{"compound": "Ga2 S1 Si1", "space_group": "I4̄2d, No. 122", "system": "+1% uniaxial strain parallel to [100]", "method": "PBEsol", "lowest zone-center optical phonon frequency (negative if imaginary) [1/cm]": 78.35, "⟨ε_∞⟩": 12.10, "mean long-wavelength refractive index": 3.478}